When Ta3NbAsP3 (Cm) is calculated with PET-OMat-S (machine-learned potential), the volume is 16.4 Å^3/atom.